DFT results

| formula | symmetry | case | functional | result |
|---|---|---|---|---|
| TiHS | P-6m2 | double counting: fixed, bands: r2scan, kelvin: 600 | r2SCAN+DMFT at 600 K with a fixed double counting | magnetic-ion character at the poorer band edge in DMFT, set to 0 if gapless or if a wide band determines the gap 0.00 % |
| Ag4PtSe3 | P21/c | - | r2SCAN+rVV10 | mass density 8.89 g/cm3; energy above the lowest-energy combination of other phases 54 meV atom⁻¹; E_coh 3.52 eV atom⁻¹ |